Simulation summary

1. Nb4CrN5 (C2/m, no. 12): r2SCAN meta-GGA density of states within about 0.2 eV of the Fermi level 0.425 states/eV per atom, spin polarisation near the Fermi level 4.65 %, largest spin moment on one atom 2.329 μB
2. AuCd3 (Pm-3m, no. 221), +1.6% biaxial strain in the (001) plane: vdW-DF-cx density of states within about 0.2 eV of the Fermi level 0.290 states/eV per atom
3. TiYAl2O6 (P4/mmm, no. 123), on the lattice of LuYAl2O6: r2SCAN meta-GGA density of states within about 0.2 eV of the Fermi level 0.134 states/eV per atom, spin polarisation near the Fermi level 100 %, largest spin moment on one atom 1.078 μB
4. Fe2PtCo (Pmmm, no. 47): BLYP density of states within about 0.2 eV of the Fermi level 1.013 states/eV per atom, mean Fermi velocity 3.059 10⁵ m/s, spin polarisation near the Fermi level -61.05 %, largest spin moment on one atom 2.673 μB
5. RuCoSnAl (P4mm, no. 99), on the lattice of RuCoGaAl: TPSS density of states within about 0.2 eV of the Fermi level 0.305 states/eV per atom, mean Fermi velocity 4.549 10⁵ m/s, spin polarisation near the Fermi level 11.08 %, largest spin moment on one atom 0.450 μB
6. Mn (Fm-3m, no. 225): AM05 density of states within about 0.2 eV of the Fermi level 1.421 states/eV per atom, mean Fermi velocity 4.155 10⁵ m/s, shear modulus (Hill average) 143.9 GPa, Young's modulus (Hill average) 374.5 GPa, elastic constant C11 433.1 GPa, elastic constant C12 254.7 GPa; vs lab value: Mn (I-43m): Young's modulus = 200 GPa (293 K); Mn (complex cubic, I-43m): shear modulus = 82.6 GPa (polycrystal)
7. AlSb (P-6m2, no. 187), on the lattice of InSb: DFT-LDA density of states within about 0.2 eV of the Fermi level 0.529 states/eV per atom
8. Ni2GeSi (Pmc2_1, no. 26), -1.5% uniaxial strain along [010]: DFT-LDA density of states within about 0.2 eV of the Fermi level 0.259 states/eV per atom
9. InGaNAs (Pm, no. 6), -0.5% uniaxial strain along [010]: r2SCAN+rVV10 density of states within about 0.2 eV of the Fermi level 0.091 states/eV per atom
10. BaZrPt4 (F-43m, no. 216): revTPSS (remark: doubtful) density of states within about 0.2 eV of the Fermi level 0.424 states/eV per atom
11. BP2N (Pmm2, no. 25): r2SCAN meta-GGA density of states within about 0.2 eV of the Fermi level 0.187 states/eV per atom, mean Fermi velocity 6.668 10⁵ m/s
12. BaLaFe2O6 (Fm-3m, no. 225), no spin: DFT-LDA density of states within about 0.2 eV of the Fermi level 1.546 states/eV per atom
13. beta-V2N (P-31m): DFT (PBEsol) density of states within about 0.2 eV of the Fermi level 0.544 states/eV per atom
14. CuIn (Imma, no. 74), on the lattice of AuIn: vdW-DF-C09 density of states within about 0.2 eV of the Fermi level 0.378 states/eV per atom, mean Fermi velocity 9.534 10⁵ m/s
15. Cr2AlNbSe6 (R3, no. 146), +1.5% biaxial strain in the (0001) plane: revPBE density of states within about 0.2 eV of the Fermi level 0.285 states/eV per atom, spin polarisation near the Fermi level -78.56 %, largest spin moment on one atom 2.575 μB
16. Th2Si (I4/mcm): WC density of states within about 0.2 eV of the Fermi level 0.732 states/eV per atom
17. Li2Sn2C3 (R3m, no. 160), at 6 GPa: PBE+D3 density of states within about 0.2 eV of the Fermi level 0.318 states/eV per atom
18. TiMoCS (P-6m2, no. 187): DFT (PBE) density of states within about 0.2 eV of the Fermi level 0.464 states/eV per atom
19. LaIrSi3 (I4mm, no. 107): optB88-vdW density of states within about 0.2 eV of the Fermi level 0.314 states/eV per atom
20. Cu2NiAg (F-43m), at 10 GPa: DFT (PBEsol) density of states within about 0.2 eV of the Fermi level 0.418 states/eV per atom, mean Fermi velocity 6.250 10⁵ m/s
21. NbP (P-6m2, no. 187): SCAN density of states within about 0.2 eV of the Fermi level 0.220 states/eV per atom, mean Fermi velocity 3.475 10⁵ m/s
22. RuPb2 (P4_2/mnm, no. 136): revTPSS (remark: doubtful) density of states within about 0.2 eV of the Fermi level 0.364 states/eV per atom
23. CoNiSi (P3m1, no. 156): vdW-DF density of states within about 0.2 eV of the Fermi level 0.722 states/eV per atom
24. Sr2HfRuO6 (I4/m): LAK density of states within about 0.2 eV of the Fermi level 0.295 states/eV per atom, spin polarisation near the Fermi level -100 %, largest spin moment on one atom 1.433 μB
25. Ti3MoN2 (Imm2, no. 44), +3% uniaxial strain along [001]: DFT (PBEsol) density of states within about 0.2 eV of the Fermi level 0.684 states/eV per atom, energy relative to the unstrained cell 7.318 meV/atom, uniaxial stress, positive in tension 6.682 GPa
26. WP (P-6m2): PW91 density of states within about 0.2 eV of the Fermi level 0.398 states/eV per atom, mean Fermi velocity 6.606 10⁵ m/s
27. V6SiAs (Pm-3, no. 200), -0.5% uniaxial strain along [001]: DFT (PBEsol) density of states within about 0.2 eV of the Fermi level 1.067 states/eV per atom
28. GaCu2Zn (P4/mmm): r2SCAN meta-GGA density of states within about 0.2 eV of the Fermi level 0.236 states/eV per atom, mean Fermi velocity 12.07 10⁵ m/s
29. cubic antiperovskite Ni3ZnN, on the lattice of Mn3ZnN: DFT-LDA density of states within about 0.2 eV of the Fermi level 0.700 states/eV per atom, largest spin moment on one atom 0.000 μB
30. W3Ta5 (P2/m), +1.5% shear strain between [001] and [010]: DFT (PBE) density of states within about 0.2 eV of the Fermi level 0.796 states/eV per atom, energy relative to the unstrained cell 1.026 meV/atom, shear stress 1.253 GPa
31. Y2Re4SiGeC2 (Amm2, no. 38), at 12 GPa: DFT (PBEsol) density of states within about 0.2 eV of the Fermi level 0.470 states/eV per atom
32. InB3N4 (P-6m2): r2SCAN+rVV10 (remark: doubtful) density of states within about 0.2 eV of the Fermi level 0.108 states/eV per atom